Computed values

compound	symmetry	theory	result
Cs6SrBr8	R-3	r2SCAN+rVV10	splitting of the top two valence bands 0.00 eV
In1 S6 Sc3	R3	DFT-r2SCAN	K/μ 2.48; P-wave velocity V$_P$ 6.22 km/s; shear sound velocity 3.19 km/s; average sound speed v$_{avg}$ 3.57 km/s; Debye temperature 383 K; minimum lattice thermal conductivity κ$_{min}$ 0.91 W/m·K
LaYZr2	P4mm	DFT-r2SCAN	mean Bader charge on lanthanum atoms 0.40 e; mean Bader charge on yttrium atoms 0.77 e; mean Bader charge on zirconium atoms -0.59 e
Al3 S5 Tl1	C2/m	r2SCAN + spin-orbit coupling	spin-splitting energy ΔE (VB) 0.00 meV; α (VB spin splitting) 0.00 eV Å; conduction-band spin splitting 0.00 meV; spin-splitting parameter α of the conduction band 0.00 eV Å
Mg4 Mn6 O15 Rb1	Im$\bar{3}$m	DFT-HSE06	calculated energy gap 0.00 eV
Cl1 I1 Mg1	P2$_1$/m	DFT-HSE06	calculated energy gap 4.66 eV
Br6 Cs2 Cu2 Pb1	C2/m	DFT-HSE06	calculated energy gap 2.72 eV
In4 Pt1 Y1	Cmcm	DFT-r2SCAN	plasma energy 4.08 eV; rms band velocity at the Fermi level 8.07 ×10⁵ m/s; ρ$_{0λ}$ product 25.0 ×10⁻¹⁶ Ω m²; plasma frequency along the direction where it is lowest 3.09 eV; Drude plasma energy (maximum over directions) 5.02 eV; resistivity scaling figure of merit ρλ for the best axis 16.7 ×10⁻¹⁶ Ω m²
Al1 Mo6 Sn1	Pm$\bar{3}$	DFT-r2SCAN	per-atom electron population of the occupied Mo(4d) states 5.3; mean energy of the filled molybdenum 4d states measured from the Fermi level -2.72 eV; per-atom electron population of the occupied Al(3p) states 2.2; mean energy of the filled aluminum 3p states measured from the Fermi level -3.26 eV; per-atom electron population of the occupied Sn(5s) states 1.1; mean energy of the filled tin 5s states measured from the Fermi level -9.25 eV
Ba3 La1 N6 Pa2	C2/m	DFT-r2SCAN	formation energy -1.43 eV atom⁻¹
Ge3 Pd1 Te4 Y8	R$\bar{3}$m	r2SCAN+rVV10	ρ × λ (worst axis) 51.4 ×10⁻¹⁶ Ω m²
Fe2 Mo1 V3	Cmmm	DFT-r2SCAN	DOS at E$_F$ 0.70 per eV per atom